When a bilayer of α-In2Se3-type Ga2S3 (fourfold side down) in AbBcA AcCbA stacking (sites lettered from the bottom, anions in capitals) is calculated with rev-vdW-DF2 (remark: not checked against measurements; sensitive to the choice of valence shells), the energy relative to AbBcA BaAcB stacking is 69.58 meV per unit cell and the interlayer gap Δz between the interfacial atomic planes is 3.747 Å.